C11b niobium disilicide(100), 6.6 Å film | GGA-PBEsol | density of states within about 0.2 eV of the Fermi energy 0.488 states/eV per atom
B1 manganese(II) oxide | vdW-DF-C09 (remark: not the ground state) | density of states within about 0.2 eV of the Fermi energy 0.533 states/eV per atom | Fermi velocity averaged over the Fermi surface 4.421 10⁵ m/s | spin polarization around the Fermi energy 27.79 % | largest single-site spin moment (m_max) 4.174 μB [lab value: ordered moment 5 μB (for Mn, neutron diffraction)]
RuCoCu2 intermetallic in P3m1, trigonal | r²SCAN | density of states within about 0.2 eV of the Fermi energy 0.653 states/eV per atom | Fermi velocity averaged over the Fermi surface 4.279 10⁵ m/s | spin polarization around the Fermi energy 16.66 % | largest single-site spin moment (m_max) 1.888 μB
fluorite-type Al2Cu in Fm-3m, (110) surface, 6.1 Å film | DFT-LDA | density of states within about 0.2 eV of the Fermi energy 0.436 states/eV per atom
D023 titanium trialuminide(100), 3.9 Å film | GGA-PBE | density of states within about 0.2 eV of the Fermi energy 0.935 states/eV per atom
TaW2 in Fmmm, (001) surface, 13.5 Å film | GGA-PBE | density of states within about 0.2 eV of the Fermi energy 0.603 states/eV per atom
Nb2CN(11-20) in P3m1, trigonal, 6.6 Å film | GGA-PBE | density of states within about 0.2 eV of the Fermi energy 0.554 states/eV per atom
hafnium tungsten nitride HfW5N6 in P-31m, trigonal, (10-10)-oriented surface, 8.6 Å film | GGA-PBE | density of states within about 0.2 eV of the Fermi energy 0.519 states/eV per atom
RuCoSi4 in C2/m, (110) surface, 3.6 Å film | GGA-PBE | density of states within about 0.2 eV of the Fermi energy 0.668 states/eV per atom
tantalum titanium selenide TaTi2Se6 in C2/m, monoclinic, nanosheet, 1 layer | r²SCAN+rVV10 | density of states within about 0.2 eV of the Fermi energy 0.420 states/eV per atom
rock-salt TaC in Fm-3m | GGA-PBEsol | density of states within about 0.2 eV of the Fermi energy 0.319 states/eV per atom | Fermi velocity averaged over the Fermi surface 9.497 10⁵ m/s
Ge4Si3C(010) in Cm, monoclinic, 5.6 Å film | GGA-PBEsol | density of states within about 0.2 eV of the Fermi energy 0.134 states/eV per atom